| compound | space group | case | theory | remark | result |
|---|---|---|---|---|---|
| isolated Co adatom on Co(0001) with 0.25 ML of In substituted into the surface layer | - | - | r²SCAN+rVV10 | this method missed its lab check on metal adatoms; the adatom is metastable, as it's lower once it enters or rearranges the surface; the added element's arrangement is assumed | adsorption energy from the free atom (negative if bound) -3.869 eV |
| an extra Be atom in amorphous Si3N4 | - | charge +1, Fermi level at mid-gap, mean over cells' lowest sites | r2SCAN | not checked against measurements; a learned potential made the glass; the guest binds to a flaw of the glass in some cells; charge or spin leaves the guest in some cells | solution energy (against bulk Be) -0.28 eV; solution energy (against a free Be atom) -4.07 eV |
| reaction Rh(chd)* → Rh(cyclo[CH2CHCHCHCHCH])* + H* on Rh(211) | - | chd: 1,3-cyclohexadiene | optB88-vdW//rev-vdW-DF2 | this method puts whole depositions too far uphill | reaction energy (each species adsorbed separately) -0.35 eV |
| Ag | Fm-3m | jump of one host Ag atom into a neighboring Ag vacancy, 2.9 Å jump with fractional vector 0, 0.5, 0.5 | PBEsol | not checked against measurements | energy barrier 0.70 eV |
| Al + In system (two neutral atoms in free space) | - | lowest electronic state found, positive when In carries the partial positive charge | scalar-relativistic r²SCAN | - | dipole moment (0.2 Å apart) -0.97 D; dipole moment (0.25 Å apart) -1.93 D; dipole moment (0.3 Å apart) -0.67 D; dipole moment (0.35 Å apart) -0.38 D; dipole moment (0.4 Å apart) -0.36 D; dipole moment (0.45 Å apart) 0.27 D |
| Ti(CH3)Cl3* -> Ti(CH2)Cl3* + H* on γ-TiAl(110) with Al termination | - | - | optB88-vdW//rev-vdW-DF2 | the same calculation in rev-vdW-DF2 missed its lab check | activation barrier from the adsorbed reactant 1.42 eV; energy of the transition state relative to the gas-phase reactant -0.97 eV |
| gas-phase reaction Hf(SiH3)(OMe)3 → Hf(SiH3)(OMe)2 + OMe | - | - | ωB97M-V//PBE0-D3(BJ) | not checked against measurements | bond dissociation enthalpy at 298 K 516.6 kJ/mol; Gibbs energy of reaction at 298 K and 1 bar 463 kJ/mol; Gibbs energy of reaction at 500 K and 1 bar 423 kJ/mol; Gibbs energy of reaction at 700 K and 1 bar 384 kJ/mol |
| Ta((CH3)3CNH)N adsorbed on N-terminated ε-TaN(10-11) | - | - | RPBE//rev-vdW-DF2 | the same calculation in rev-vdW-DF2 missed its lab check | formation energy (against Ta(s), CH4(g), NH3(g) and H2(g)) 2.39 eV |
| a-HfO2/a-InGaZnO4 interface with a nearby oxygen vacancy | - | 0.1 Å into the amorphous InGaZnO4 from interface 2, total charge +1, reaction: H in the O vacancy → the vacancy + H on a nearby anion | HISS + transition-state theory with a kT/h prefactor | one path at one site in one model; not checked against measurements | log10 of the zero-point-corrected forward rate per second (at 125 °C) -4.5; log10 of the zero-point-corrected forward rate per second (at 400 °C) 2.8 |
| a single Cu adatom on TiN(111), with a full layer of O in the places of the next N | - | - | RPBE | the same calculation in r2SCAN+rVV10 missed its lab check on metal adatoms; an idealized termination | adsorption energy from the free atom (negative if bound) -1.081 eV |
| In-Ga-Zn oxide (amorphous, 5:1:3 metal atomic ratio) | - | In atom (bonded to 5 O; 4.00 Å from the defect) at an O vacancy holding one H (charge +1; as H on metal; the missing O was bonded to 2 In and 2 Zn; nearest metals Zn at 1.7 Å, In at 2.5 Å, In at 2.7 Å, Zn at 2.8 Å and Ga at 3.1 Å) | r2SCAN | not checked against measurements; a learned potential made the glass; includes a lasting rearrangement of the glass; without the cell's charged background, about 0.2 eV higher per unit of positive charge; with the core hole its sign may differ | initial-state In 1s binding-energy shift (relative to its element's mean in the defect-free film) 0.54 eV; initial-state In 1s binding-energy shift (relative to the same atom without the defect) 0.13 eV |
| five-coordinate site of α-AlF3(01-12) | - | ligand transfer F* + GeCl4 → Cl* + GeFCl3, which hands Cl to a top Al atom (originally bonded to 5 F), in-plane supercell area: 1.92 nm2 | r²SCAN+rVV10 | - | Cl-Al distance at the transition state (a bond that the reaction forms) 2.31 Å; Ge-F distance at the transition state (a bond that the reaction forms) 1.94 Å; Ge-Cl distance at the transition state (a bond that the reaction breaks) 2.52 Å; F-Al distance at the transition state (a bond that the reaction breaks) 1.77 Å; lower bound on the transition state's imaginary frequency 32 cm-1 |
| gas-phase reaction GaCl2(NHEt) → GaCl2 + NHEt | - | - | ωB97M(2)//PBE0-D3(BJ) | not checked against measurements | bond dissociation enthalpy at 298 K 344.0 kJ/mol |
| Li + F system (two neutral atoms in free space) | - | lowest state found, head-on (180° c.m. scattering), c.m. energies | scalar-relativistic MP2 | not checked against measurements | distance of closest approach (at 1 eV) 1.020 Å; distance of closest approach (at 3 eV) 0.979 Å; distance of closest approach (at 10 eV) 0.878 Å; distance of closest approach (at 30 eV) 0.719 Å; distance of closest approach (at 100 eV) 0.4595 Å; distance of closest approach (at 300 eV) 0.2936 Å |
| H-terminated Si(111) (one H per surface Si atom) | - | etch step (*Si)GeCl3 → *SiCl + GeCl2(g) (GeCl2 leaving), lateral cell size: 1.15 nm² | RPBE//r²SCAN+rVV10 | not checked against measurements | reaction energy (to the adsorbed products, before desorption) -0.03 eV |
| zinc-blende GaP | F-43m | interstitial O, neutral | HSE06 (partly with r²SCAN force constants) + T-matrix and Boltzmann transport | the same calculation in r2SCAN missed its lab check; rough, as an atom is too loosely held to be harmonic | threshold defect concentration (lowering the lattice thermal conductivity at 300 K by 10%) 4.8e+18 cm⁻³; threshold defect concentration (lowering the lattice thermal conductivity at 300 K by 50%) 7.5e+19 cm⁻³ |
| bixbyite yttrium oxide | - | interstitial titanium atom (Ti_i) | r²SCAN with HSE06 band edges | a lower state may be missing; an unsure finite-size correction | zero phonon line (hole capture at charge +2) 2.94 eV; relaxation energy (hole capture at charge +2) 1.16 eV; mean phonon energy (hole capture at charge +2) 55 meV; lower bound on the Huang Rhys factor (hole capture at charge +2) 21.0; classical barrier to nonradiative capture (hole capture at charge +2) 0.68 eV; emission width at 300 K (hole capture at charge +2) 0.67 eV |
| a-Al2O3 with an OH site density of 7.2 sites/nm² | - | reaction BuNH2 → C4H10N* + H* (by N-H scission; BuNH2 = butylamine), lateral cell area 1.11 nm², under 10 Pa of gas | transition-state theory on r²SCAN+rVV10 | this method missed its lab check on sticking probabilities; one patch of a glass that a learned potential made; the product can fall back, so it assumes a further step that takes 1 s; the slab has a lower form; with estimated vibrations | log10 of the net rate per site in s⁻¹, ignoring competing reactions (150 °C) -15.1; log10 of the net rate per site in s⁻¹, ignoring competing reactions (250 °C) -12.3; log10 of the net rate per site in s⁻¹, ignoring competing reactions (350 °C) -11.8; log10 of the net rate per site in s⁻¹, ignoring competing reactions (450 °C) -12.2 |
| a free-standing (010) film of 5 cation layers cut from polar orthorhombic (Pmn21) HfO2 | - | indexed on a 3.4 × 5.1 × 3.8 Å cell, bare | one-shot HSE06 on r²SCAN+rVV10 orbitals and geometries | this method missed its lab check; the k-mesh can miss a band edge | ionisation energy (from the bulk band edge, face with the higher vacuum level) 9.19 eV; ionisation energy (from the bulk band edge, face with the lower vacuum level) 8.53 eV |
| AlCl3 on an amorphous SiO2 film surface with [OH] = 4.1 nm⁻² | - | intact molecule, surface coverage 0.69 nm^-2 | CCSD(T)-corrected RPA+rSE//r²SCAN+rVV10 | not checked against measurements; one small patch, and a learned potential made the glass; counts from the monomer, though the vapour can be largely dimers; the surface is metastable, as it has a lower form | adsorption energy (negative if bound) -1.72 eV |
| In-Ga-Zn oxide (amorphous, 2:2:1 metal atomic ratio) | - | Zn atom (neighbours O at 1.91, 1.93, 1.98 and 2.08 Å; nearest metal Zn at 2.87 Å), non-defective cell, melt-quench realization 1 | r²SCAN ΔSCF | not checked against measurements; a learned potential made the glass | core-level Zn 2p binding-energy shift (relative to its element's mean in the defect-free film) 0.20 eV |
| hydroxylated m-ZrO2(-111) surface (4.5 bridging OH/nm²) | - | reaction [C2H3O2]* + MoCl5 → Cl* + [C2H3O2]MoCl4* at a full inhibitor layer of acetic acid (bound by AcOH + OH* → C2H3O2* + H2O; 4.5 per nm²), lateral cell area 1.33 nm², under 10 Pa of gas | transition-state theory on r²SCAN+rVV10 | not checked against measurements; an unconfirmed saddle; in the adsorbed product the ligand only bridges to the surface; other bonds change too; the product can fall back, so it assumes a further step that takes 1 s; with estimated vibrations | log10 of the net rate per site in s⁻¹, ignoring competing reactions (250 °C) -5.3; log10 of the net rate per site in s⁻¹, ignoring competing reactions (400 °C) -7.3; log10 of the net rate per site in s⁻¹, ignoring competing reactions (550 °C) -8.5 |
| amorphous form of InGaZnO4 | - | Zn atom (with a share of the trapped electrons; neighbours O at 2.03, 2.04 and 2.13 Å; nearest metal Ga at 2.56 Å; 1.8 Å from the defect) at an O vacancy (charge 0; the missing O was bonded to 1 In, 1 Ga and 1 Zn; nearest metals Ga at 1.7 Å, Zn at 1.8 Å, In at 2.4 Å, Zn at 3.2 Å and In at 3.4 Å) | HSE06 on r²SCAN geometries | such values missed their lab check; a learned potential made the glass | quadrupole coupling C_Q of ⁶⁷Zn 16.2 MHz; field-gradient asymmetry η 0.04 |
| CH3C(CH3)OH on the (111) surface of copper | - | - | rev-vdW-DF2 | - | net Bader charge on the adsorbate -0.20 e; work function change on adsorption (one adsorbate per 0.9 nm²) -0.60 eV; highest harmonic wavenumber of the adsorbate 3553 cm-1 |